DFT results

Hf2NbMo3 (space group No. 166), neutral antisite niobium on the molybdenum sublattice (NbMo), 24-atom simulation cell, with respect to the elemental phases; BLYP (remark: doubtful: it includes the strain energy of another functional's geometry); ΔE_f: 0.42 eV
Ni2AuInSb (space group No. 156), neutral vacancy on the antimony sublattice (VSb), 45-atom simulation cell, with respect to the elemental phases; OFR2 (remark: doubtful: it includes the strain energy of another functional's geometry); ΔE_f: 2.25 eV
LaYZnAl (space group No. 216), neutral vacancy on the lanthanum sublattice (VLa), 32-atom simulation cell, with respect to the elemental phases; HSE06 hybrid DFT (remark: doubtful: it includes the strain energy of another functional's geometry); ΔE_f: 2.32 eV
MnCr2TeO8 (space group No. 65), neutral vacancy on the chromium sublattice (VCr), 24-atom simulation cell, with respect to the elemental phases; r²SCAN+rVV10 (remark: not the ground state); ΔE_f: 7.83 eV
ZrNb4CrC6 (space group No. 10), neutral native carbon interstitial (C_{i}), 24-atom simulation cell, with respect to the elemental phases; MACE-MPA-0 (machine-learned potential) (remark: not the ground state); ΔE_f: 1.88 eV
ordered Ba0.5Sr0.5Al2O4 (space group No. 44), neutral vacancy on the oxygen sublattice (VO) (site 1 of 3), 28-atom simulation cell, with respect to the elemental phases; SevenNet-0+D3(BJ) (machine-learned potential); ΔE_f: 6.88 eV
Ti5Nb2Au (space group No. 139), neutral vacancy on the titanium sublattice (VTi) (next to 2 Au, 4 Nb and 2 Ti), 32-atom simulation cell, with respect to the elemental phases; r2SCAN meta-GGA; ΔE_f: 1.90 eV
SnSi5C4Ge2 (space group Pm), neutral Si vacancy (site 2 of 5), 24-atom cell, from the pure elements; GGA-PBEsol; ΔE_f: 0.17 eV
Ge4STe3 (space group Cm), neutral Te vacancy (site 1 of 4), 32-atom cell, from the pure elements; HSE06 hybrid DFT; ΔE_f: 1.72 eV
Hf3Ge (space group No. 1), neutral native hafnium interstitial (Hf_{i}), supercell of 32 atoms, under germanium-rich conditions; rev-vdW-DF2 (remark: doubtful: it includes the strain energy of another functional's geometry); ΔE_f: 4.68 eV
HfTiMn4 (space group F-43m), neutral Hf-on-Ti antisite, 24-atom cell, from the pure elements; GGA-PBEsol; ΔE_f: 0.09 eV
Cs2Zn3S4 (space group No. 72), neutral vacancy on the zinc sublattice (VZn) (site 1 of 2), 36-atom simulation cell, with respect to the elemental phases; r²SCAN+D4 (remark: doubtful: it includes the strain energy of another functional's geometry); ΔE_f: 4.44 eV
ordered InGaS0.5Te2.5 (space group No. 8), neutral vacancy on the gallium sublattice (VGa) (site 2 of 2), 30-atom simulation cell, with respect to the elemental phases; MACE-MPA-0+D3(BJ) (machine-learned potential); ΔE_f: 1.62 eV
ScNi6P4 (space group No. 187), neutral antisite scandium on the nickel sublattice (ScNi) (4-fold site), 33-atom simulation cell, with respect to the elemental phases; HSE06 hybrid DFT (remark: doubtful: it includes the strain energy of another functional's geometry); ΔE_f: 0.80 eV
La2Ag4ZnGa3 (space group No. 115), neutral antisite gallium on the silver sublattice (GaAg) (site 1 of 3), 30-atom simulation cell, with respect to the elemental phases; HSE06 hybrid DFT (remark: doubtful: it includes the strain energy of another functional's geometry); ΔE_f: -0.82 eV
BaTiV2O8 (space group No. 12), neutral vacancy on the barium sublattice (v_{Ba}), 48-atom simulation cell, with respect to the elemental phases; r²SCAN+D3(BJ); ΔE_f: 12.15 eV
ordered HfSnS3.5Se0.5 (space group No. 156), neutral vacancy on the tin sublattice (VSn) (next to 3 S and 3 Se), 36-atom simulation cell, with respect to the elemental phases; TPSS (remark: doubtful: it includes the strain energy of another functional's geometry); ΔE_f: 2.68 eV
Y2Cu3GaGe4 (space group No. 115), neutral vacancy on the germanium sublattice (VGe) (site 2 of 3), 30-atom simulation cell, with respect to the elemental phases; HSE06 hybrid DFT (remark: doubtful: it includes the strain energy of another functional's geometry); ΔE_f: 0.65 eV
Ga5AlAs2Sb4 (space group Cm), neutral H interstitial, 36-atom cell, from the pure elements; HSE06 hybrid DFT (remark: doubtful: it includes the strain energy of another functional's geometry); ΔE_f: 1.61 eV
Na2SnF6 (space group No. 136), neutral native sodium interstitial (Na_{i}), 36-atom simulation cell, with respect to the elemental phases; HSE06 hybrid DFT (remark: doubtful: it includes the strain energy of another functional's geometry); ΔE_f: 0.51 eV
Hf6NiSe2 (space group No. 157), neutral vacancy on the hafnium sublattice (VHf) (11-fold site), 27-atom simulation cell, with respect to the elemental phases; TM (remark: doubtful: it includes the strain energy of another functional's geometry); ΔE_f: 2.01 eV
In2Ga4As5Sb (space group C2), neutral Ga vacancy (next to 3 As and 1 Sb), 24-atom cell, from the pure elements; SOGGA (remark: doubtful: it includes the strain energy of another functional's geometry); ΔE_f: 2.33 eV
Sc5PS4 (space group Immm), neutral S interstitial, 30-atom cell, from the pure elements; MS1 (remark: doubtful: it includes the strain energy of another functional's geometry); ΔE_f: 3.20 eV
TiMo7 (space group P4/mmm), neutral Mo vacancy (site 4 of 4), 32-atom cell, Ti-rich; PET-MAD-S 1.6 (machine-learned potential); ΔE_f: 2.81 eV
HfTiN (space group No. 12), neutral native hafnium interstitial (Hf_{i}), 36-atom simulation cell, with respect to the elemental phases; PET-OMat-S (machine-learned potential) (remark: doubtful: the cell, or its vacuum, may be too small for this result); ΔE_f: 7.89 eV
Sb2SnSe5 (space group No. 1), neutral vacancy on the selenium sublattice (VSe) (site 1 of 5), 32-atom simulation cell, with respect to the elemental phases; PET-OMat-S+D3(BJ) (machine-learned potential); ΔE_f: 1.12 eV
Cr3B2 (space group No. 127), neutral hydrogen in an interstitial position (H_{i}), supercell of 30 atoms, under boron-rich conditions; GGA-PBEsol; ΔE_f: 0.57 eV
SnGe2Si3N8 (space group Imm2), neutral N vacancy (next to 1 Ge and 3 Si), 28-atom cell, from the pure elements; HSE06 hybrid DFT (remark: doubtful: it includes the strain energy of another functional's geometry); ΔE_f: 4.46 eV
KYRuH6 (space group No. 216), neutral vacancy on the yttrium sublattice (VY), 72-atom simulation cell, with respect to the elemental phases; r2SCAN meta-GGA; ΔE_f: 6.66 eV
TiPt2S3Se3 (space group No. 8), neutral antisite selenium on the platinum sublattice (SePt) (next to 3 S and 3 Se), 27-atom simulation cell, with respect to the elemental phases; DFT-LDA (remark: doubtful: it includes the strain energy of another functional's geometry); ΔE_f: 1.56 eV
Ti6VMoC4 (space group R3m), neutral C vacancy (next to 1 Mo, 4 Ti and 1 V), 24-atom cell, from the pure elements; DFT-LDA (remark: doubtful: it includes the strain energy of another functional's geometry); ΔE_f: 2.87 eV
W2MoVSe8 (space group No. 25), neutral vacancy on the tungsten sublattice (v_{W}) (site 1 of 2), 24-atom simulation cell, with respect to the elemental phases; HSE06 hybrid DFT (remark: doubtful: it includes the strain energy of another functional's geometry); ΔE_f: 5.69 eV